{"formula": "Hf4Mn2Fe3Co3", "sg": "C2/m", "xc": "DFT-HSE06", "magnetic moment [μ_B/atom]": 1.21}
{"formula": "rhombohedral KNbO3", "sg": "R3m", "case": "-1% biaxial strain in the (10-10) plane", "xc": "DFT-PBEsol", "c-axis lattice parameter [Å]": 6.875, "mass density [g/cm3]": 4.703, "average nearest-neighbour interatomic distance [Å]": 2.070, "min. O–1NN distance [Å]": 1.875, "distance from oxygen to the furthest atom in its first coordination sphere [Å]": 2.166, "strain component in the direction normal to (10-10) [%]": 1.113, "measured": "unstrained KNbO3 (Amm2): density = 4.64 g/cm³ (298 K)"}
{"formula": "Ca2GeSe4", "sg": "P21/m", "xc": "DFT-r2SCAN", "directionally averaged hole effective mass (harmonic mean) [m_e]": 0.512}
{"formula": "AlB6N7", "sg": "R3", "xc": "PET-OMat-S (machine-learned potential)", "remark": "without LO-TO splitting", "highest optical phonon frequency at Γ [1/cm]": 1386}
{"formula": "Al2Se3", "sg": "Pna21", "case": "+1.6% uniaxial strain along [100]", "xc": "DFT-PBEsol", "electron band mass [m_e]": 0.13}
{"formula": "Mn5S6", "sg": "P-31c", "xc": "DFT-PBEsol", "remark": "not the ground state", "lattice constant a [Å]": 5.594, "c-axis lattice parameter [Å]": 10.95, "mass density [g/cm3]": 5.228, "average nearest-neighbour interatomic distance [Å]": 2.281}
{"formula": "Hf4Ba5Se13", "sg": "I4/mmm", "xc": "MACE-MPA-0 (machine-learned potential)", "remark": "without LO-TO splitting", "highest optical phonon frequency at Γ [1/cm]": 213}
{"formula": "WPbO3", "sg": "Cmmm", "xc": "RPA@r2SCAN", "remark": "doubtful: it includes the strain energy of another functional's geometry", "enthalpy of formation [eV per atom]": -1.60}